With GGA-PBEsol, we obtain for boundary diffusion of S along the commensurate (coincidence) Rh(111)/3C-SiC(111) interface, Si termination (4:3 lattice match, 30° rotation, strains of 0.7% and 0.7% in SiC) (remark: the same calculation in r2SCAN missed its lab check; an idealized interface) a total activation energy for diffusion along [-101] of 2.08 eV, a total activation energy for diffusion along [1-21] of 2.08 eV, an activation energy in the easiest direction minus the bulk value of -0.43 eV and an activation enthalpy of s·δ·Dgb relative to volume diffusion, lowest-energy direction of -1.04 eV.
With GGA-PBEsol, we obtain for Cu transport along the Σ11 (332)/[1-10] symmetric tilt grain boundary in face-centred cubic Al (remark: the same calculation in r2SCAN missed its lab check) a total activation energy for diffusion along [1-10] of 0.58 eV and a total activation energy for diffusion along [11-3] of 1.39 eV.